DFT results

ThRh2B2 in Fddd
functional: r²SCAN
G: 41 GPa
elastic modulus: 116 GPa

BaPt<sub>2</sub>O<sub>4</sub> in I4<sub>1</sub>/a
functional: r²SCAN
net magnetic moment μ: 0.0 Bohr magnetons per atom

Pb<sub>2</sub>LuSbO<sub>6</sub> in P2<sub>1</sub>/c
functional: r2SCANh
net magnetic moment μ: 0.0 Bohr magnetons per atom

Gd<sub>4</sub>Pt<sub>2</sub>Au<sub>7</sub>Ga<sub>7</sub> in P-4m2
functional: r²SCAN
net magnetic moment μ: 0.0 Bohr magnetons per atom

TlCo<sub>2</sub>PtO<sub>6</sub> in P312
functional: r²SCAN
calculated density: 7.07 g cm⁻³
formation energy with respect to competing phases: 92 meV atom⁻¹
cohesive energy: 4.42 eV atom⁻¹

LiCa<sub>2</sub>FeN<sub>2</sub> in P4<sub>2</sub>/mnm
functional: r²SCAN
net magnetic moment μ: 0.0 Bohr magnetons per atom

K<sub>4</sub>CuFeS<sub>4</sub> in I222
functional: r²SCAN
maximum magnetic moment on an individual atom: 3.55 Bohr magnetons
J<sub>s</sub>: 0.00 T
energy of the lowest non-ferromagnetic order relative to the ferromagnetic state: -5 meV per magnetic atom

Ca7Fe2O10 in R-3m
functional: r2SCAN+U
V/N: 13 Å³/atom

Ta<sub>2</sub>WOsGe<sub>2</sub> in C2
functional: r²SCAN
formation enthalpy: -0.2 eV atom⁻¹

CeIr<sub>3</sub> in R-3m
functional: GGA-PBE
net magnetic moment μ: 0.0 Bohr magnetons per atom

Na<sub>2</sub>AgLuCl<sub>6</sub> in P2<sub>1</sub>/c
functional: r²SCAN
calculated VBM–CBM gap: 4.1 eV

FrFeF<sub>4</sub> in Pmma
functional: r2SCAN+U fit to orders
spin-wave bandwidth (total-energy mapping method): 39 meV
paramagnetic Curie temperature θ<sub>p</sub> by total-energy mapping of magnetic orders: -389 K
magnon velocity from energy mapping: 17.2 km/s
Néel temperature in the mean-field approximation from a fit to the energies of magnetic configurations: 379 K

Ho2MgO4 in Fd-3m
functional: r²SCAN
calculated density: 7.05 g cm⁻³
formation energy with respect to competing phases: 181 meV atom⁻¹

elpasolite K<sub>2</sub>NaScF<sub>6</sub>
functional: r²SCAN
bulk modulus B: 48 GPa

Ba<sub>2</sub>AgAuBi<sub>2</sub> in P-6m2
functional: r²SCAN
V/N: 33 Å³/atom

LiScTiO<sub>4</sub> in Pmc2<sub>1</sub>
functional: HSE06
calculated VBM–CBM gap: 4.6 eV